Computed values

| formula | functional | remark | 0 K thermochemical threshold energy [eV] |
|---|---|---|---|
| gas-phase DEA reaction PtOF + e⁻ → PtF + O⁻ | r²SCAN-D4//ωB97X-D3(BJ) | not checked against measurements; a ground state's spin is unsure | 3.43 |